Calculated properties

Compound & Space group & Functional & Remark & Formation energy per atom [eV atom⁻¹] \\
\hline
Sc$_{4}$Bi$_{4}$Te$_{3}$Se & I4mm, #107 & r2SCAN+SOC & doubtful: it includes the strain energy of another functional's geometry & -0.9 \\